First-principles data

According to ωB97M-V/SMD//B3LYP-D4 with no outer waters, the [Ti(C2O4)3]²⁻ dianion in the aqueous phase (distorted octahedral, singlet, ligand bound by 6 carboxyl O; ligand, in any protonation state: oxalate) has a Ti IAO atomic charge of 1.56 e and a mean intrinsic atomic orbital charge per oxalate ligand of -1.19 e.

According to ωB97M-V/SMD//B3LYP-D4 with no outer waters, aqueous [TiO(C2H4NO2)2(OH)]⁻ (distorted octahedral, singlet, ligand bound by 2 amine N and 2 carboxyl O; ligand, in any protonation state: glycinate) has a Ti IAO atomic charge of 1.34 e, a mean intrinsic atomic orbital charge per glycinate ligand of -0.54 e, a partial charge on the hydroxide ligand from intrinsic atomic orbital analysis of -0.49 e, a net charge on the oxo O atom from IAO population analysis of -0.76 e and a highest IAO charge on any H atom of 0.392 e.